Simulation summary

| crystal | space group | method | result |
|---|---|---|---|
| Ag7VF12 | R-3 | r²SCAN | elastic constant (C15) -0.3 GPa |
| InAg₂Y₃ | P4/mmm | r²SCAN | elastic constant (C11) 97.4 GPa; elastic constant (C12) 50.9 GPa; elastic constant (C13) 57.1 GPa; elastic constant (C33) 97.0 GPa; elastic constant (C44) 39.6 GPa; elastic constant (C66) 38.5 GPa |
| alluaudite-type Na₃In₂P₃O₁₂ | - | r²SCAN | elastic constant (C44) 48.6 GPa; elastic constant (C55) 51.7 GPa; elastic constant (C66) 30.6 GPa; elastic constant (C15) 10.7 GPa; elastic constant (C25) 1.1 GPa; elastic constant (C35) -4.1 GPa |
| Sc₃CAs | Cmcm | r²SCAN | elastic constant (C44) 79.1 GPa; elastic constant (C55) 82.3 GPa; elastic constant (C66) 86.7 GPa |
| Al₂Hf₅C₃ | R3̄m | r²SCAN | elastic constant (C11) 339 GPa; elastic constant (C12) 72.5 GPa; elastic constant (C13) 73.1 GPa; elastic constant (C33) 288 GPa; elastic constant (C44) 119 GPa; elastic constant (C14) -0.3 GPa |
| Mg4Rh2Bi5 | P2/m | r²SCAN | elastic constant (C46) 3.3 GPa |
| GaHf | I4₁/amd | r²SCAN | elastic constant (C11) 219 GPa; elastic constant (C12) 96.7 GPa; elastic constant (C13) 71.1 GPa; elastic constant (C33) 291 GPa; elastic constant (C44) 73.4 GPa; elastic constant (C66) 146 GPa |
| Gd2Si2O7 | P21/c | r²SCAN | elastic constant (C44) 44.2 GPa; elastic constant (C55) 46.3 GPa; elastic constant (C66) 35.6 GPa; elastic constant (C15) 9.4 GPa; elastic constant (C25) 14.1 GPa; elastic constant (C35) 26.1 GPa |
| W3CrB4 | Imm2 | r²SCAN | elastic constant (C44) 238 GPa; elastic constant (C55) 226 GPa; elastic constant (C66) 262 GPa |
| In₅Bi₃S₁₂ | C2/m | r²SCAN | elastic constant (C44) 27.0 GPa; elastic constant (C55) 24.7 GPa; elastic constant (C66) 15.8 GPa; elastic constant (C15) -10.2 GPa; elastic constant (C25) -2.0 GPa; elastic constant (C35) 2.2 GPa |
| Zn₃LaAs₃ | R3̄ | r²SCAN | elastic constant (C11) 125 GPa; elastic constant (C12) 36.4 GPa; elastic constant (C13) 33.1 GPa; elastic constant (C33) 114 GPa; elastic constant (C44) 28.0 GPa; elastic constant (C14) 1.3 GPa |
| Co₆Zr₅Mg | Immm | r²SCAN | elastic constant (C11) 227 GPa; elastic constant (C12) 76.2 GPa; elastic constant (C13) 85.1 GPa; elastic constant (C22) 229 GPa; elastic constant (C23) 78.7 GPa; elastic constant (C33) 224 GPa |
| ZnPt₅Y₄ | C2/m | r²SCAN | elastic constant (C11) 146 GPa; elastic constant (C12) 106 GPa; elastic constant (C13) 85.8 GPa; elastic constant (C22) 177 GPa; elastic constant (C23) 116 GPa; elastic constant (C33) 169 GPa |
| C₂₈H₂₈CuN₂O₈ | P1̄ | r2SCAN+rVV10 | elastic constant (C45) -1.5 GPa; elastic constant (C46) -0.5 GPa; elastic constant (C56) 1.9 GPa |
| Sn₃Pd | Cmce | r²SCAN | elastic constant (C44) 33.0 GPa; elastic constant (C55) 24.7 GPa; elastic constant (C66) 22.3 GPa |
| TiAgF₅ | C2/c | r²SCAN | elastic constant (C11) 52.3 GPa; elastic constant (C12) -7.3 GPa; elastic constant (C13) 24.1 GPa; elastic constant (C22) 50.3 GPa; elastic constant (C23) -15.2 GPa; elastic constant (C33) 90.2 GPa |